DFT results

Sr2Al3Zn [R-3m] by DFT-r2SCAN => calculated energy gap 0.00 eV
SrCaAuSb [F-43m] by PBE0 => calculated energy gap 1.22 eV
HfNiRhIn [F-43m] by DFT-HSE06 => calculated energy gap 0.00 eV
LaMnSi [P4/nmm] by DFT-r2SCAN (remark: doubtful: it relaxed to a cell whose proportions differ from the given one's by over 8%) => calculated energy gap 0.00 eV
RbClF2 [R-3m], keeping the CsClF2 lattice by DFT (LDA) => calculated energy gap 3.28 eV
NbAgCo3Ni [R3m], -0.75% biaxial strain parallel to (0001) by MS0 => calculated energy gap 0.00 eV
orthorhombic tridymite (SiO2) [C2221], -2% biaxial strain parallel to (100) by DFT-HSE06 => calculated energy gap 7.51 eV; vs experimental value: unstrained SiO2 (α-quartz, P3121): band gap = 8.9 eV
Li5H4F [C2/m] by HISS => calculated energy gap 5.82 eV
BaMnSO [P21/m] by r²SCAN+rVV10 => calculated energy gap 1.91 eV
Mg2Cd3S4Se [R3m], +1.5% biaxial strain parallel to (10-10) by DFT-HSE06 => calculated energy gap 1.96 eV
WCoCu [Imm2] by DFT-PBEsol => calculated energy gap 0.00 eV
Cu2SiS2Te [Imm2], at 4 gigapascals by DFT-r2SCAN => calculated energy gap 0.88 eV
Cu3SnTe4 [I-42m] by DFT-PBEsol => calculated energy gap 0.00 eV
InGaAs2 [Cm], +0.75% biaxial strain in the (001) plane by DFT-HSE06 => calculated energy gap 0.62 eV; vs experimental value: unstrained Ga0.5In0.5As (alloy, F-43m): band gap = 0.75 eV
LiYPdPb [F-43m], keeping the LiYPdSn lattice by PBE0 => calculated energy gap 1.09 eV
orthorhombic LaYO3, at 3 gigapascals by DFT-r2SCAN => calculated energy gap 5.00 eV
MgHf3O4 [Pm-3m], keeping the MgHf3N4 lattice by HISS => calculated energy gap 0.00 eV
Sc3ZnAl2 [P4/mmm], +3% biaxial strain parallel to (110) by DFT-r2SCAN => calculated energy gap 0.00 eV
VTe2 [P-6m2], -1% biaxial strain parallel to (0001) by DFT-r2SCAN => calculated energy gap 0.35 eV
SrCa3O4 [Pm-3m], +1% biaxial strain in the (001) plane by DFT-r2SCAN => calculated energy gap 3.82 eV
Hf2LiGa [Fm-3m] by N12-SX => calculated energy gap 0.00 eV
Cu2CdGeTe4 [I-42m], at 0.5 GPa by r²SCAN0 (remark: doubtful) => calculated energy gap 1.46 eV
GaIn2BP4 [Pm] by GW (G₀W₀@HSE06) => calculated energy gap 1.33 eV
10H-ZnS, under biaxial strain of +1.5% in the (11-20) plane, other dimensions fixed by DFT-HSE06 => calculated energy gap 3.20 eV; vs experimental value: unstrained ZnS (sphalerite, F-43m): band gap = 3.54 eV (298 K)